First-principles data

1. Rb3Ag2ZnF9 (P-3m1): r²SCAN calculated energy gap 0.08 eV
2. CaO12Ru3Sr4 (Im-3m, cubic): HSE06 calculated energy gap 0.62 eV
3. N4SrWZn2 (I-42m, tetragonal): HSE06 calculated energy gap 2.92 eV
4. Na3O12Sc2V3 garnet: HSE06 calculated energy gap 4.80 eV
5. TbTe2Tl (R-3m, rhombohedral): r2SCAN+rVV10 (remark: 4f levels left out) calculated energy gap 0.72 eV
6. Cl7Na5Sr (Cmcm, orthorhombic): HSE06 calculated energy gap 6.49 eV
7. GeSr3Te4 (Pmn2_1, orthorhombic): HSE06 calculated energy gap 2.20 eV
8. CaHgO4Pb (P2/m, monoclinic): HSE06 calculated energy gap 1.42 eV
9. C9H7N7 (Pc, monoclinic): HSE06 calculated energy gap 4.29 eV
10. Ag2Cl6CsY (R3, rhombohedral): HSE06 calculated energy gap 3.88 eV
11. PaS6Sc3 (P2_1/m, monoclinic): HSE06 calculated energy gap 0.00 eV
12. CaAcBiTe (R3m): HSE06 calculated energy gap 0.80 eV
13. As2InKSr (C2/m, monoclinic): HSE06 calculated energy gap 0.78 eV
14. CeRb3Sc2Te6 (C2/m, monoclinic): HSE06 calculated energy gap 1.81 eV
15. Cl3MnO (P4_2/mnm, tetragonal): HSE06 calculated energy gap 0.64 eV
16. C21H21ClO3Sn (R3, rhombohedral): HSE06 calculated energy gap 4.36 eV
17. Ir2MgSi2 (P4/nmm, tetragonal): HSE06 calculated energy gap 0.00 eV
18. Ba2MnUO6 (Fm-3m): HSE06 calculated energy gap 2.31 eV
19. CdCl6PbRb2 (Fm-3m, cubic): HSE06 calculated energy gap 3.46 eV
20. LiBC (P63/mmc): HSE06 calculated energy gap 1.62 eV
21. Y4Cu7O16 (P-1): HSE06 calculated energy gap 1.08 eV
22. C10H16O4 (P-1, triclinic): HSE06 calculated energy gap 7.09 eV
23. Cs2RbCdF5 (Immm): HSE06 calculated energy gap 6.17 eV
24. Br6CaRbTm (P-31c, trigonal): HSE06 (remark: 4f levels left out) calculated energy gap 6.05 eV